Be4C4SiZn [#115] by anisotropic Eliashberg theory in r2SCAN → superconducting transition temperature from anisotropic Eliashberg theory with the r2SCAN functional 13.1 K